Calculated properties

* NbAl [P6₃/mmc, #194]: DFT-r2SCAN volumetric mass density 5.786 g/cm3, mean NN distance 2.866 Å, lattice parameter a 2.930 Å, unit-cell edge length c 9.257 Å, average Nb-site bond length (12 nearest neighbors) 2.898 Å
* Cs₂ThCl₅I [I4mm, #107]: DFT-r2SCAN volumetric mass density 3.837 g/cm3, mean NN distance 2.989 Å, lattice parameter a 7.892 Å, unit-cell edge length c 11.15 Å, average Cl nearest-neighbor distance 2.679 Å
* In4AlAs2Sb3 [Cm]: DFT-r2SCAN volumetric mass density 5.348 g/cm3, mean NN distance 2.669 Å, lattice parameter a 14.76 Å, b 4.445 Å, unit-cell edge length c 10.90 Å, β (conventional cell) 119.6 degrees
* HfSeH₂ [R3m, #160]: DFT-r2SCAN volumetric mass density 9.063 g/cm3, mean NN distance 2.161 Å, lattice parameter a 3.467 Å, unit-cell edge length c 13.70 Å, average Se-site bond length (14 nearest neighbors) 2.868 Å
* BaSnTe₂ [R3̄m, #166]: DFT-PBEsol volumetric mass density 5.801 g/cm3, mean NN distance 3.270 Å, lattice parameter a 4.668 Å, unit-cell edge length c 23.26 Å, average Ba-site bond length (6 nearest neighbors) 3.429 Å
* WCrSi₂C₄ [P3m1, #156]: DFT-r2SCAN volumetric mass density 6.266 g/cm3, mean NN distance 1.926 Å, lattice parameter a 3.111 Å, unit-cell edge length c 10.75 Å, average Cr-site bond length (4 nearest neighbors) 1.961 Å
* Ti₂Si [Immm, #71]: DFT-r2SCAN volumetric mass density 4.487 g/cm3, mean NN distance 2.697 Å, lattice parameter a 3.145 Å, b 3.422 Å, unit-cell edge length c 8.515 Å, average Si-site bond length (12 nearest neighbors) 2.804 Å
* TeOF₂ [Pca2₁, #29]: r²SCAN+D3(BJ) volumetric mass density 4.680 g/cm3, unit-cell edge length c 5.615 Å